Computed values

| Formula | Symmetry | Case | Method | Remark | Density of states within about 0.4 eV of the Fermi level [states/eV per atom] |
|---|---|---|---|---|---|
| HfTa2Nb3N6 | P-6m2 | titanium on the tantalum site, site fraction 1/8 | r²SCAN | - | 0.226 |
| Ag7Al3 | Pm | gold on the silver site (site 3 of 7), site fraction 1/28 | r²SCAN | doubtful | 0.237 |
| Ti5Si3 | P6_3/mcm | - | r2SCAN+SOC | - | 0.640 |
| HfV6Ga6 | Immm | neutral gallium monovacancy (13-fold site), 26 atoms/cell | HSE06 | - | 0.611 |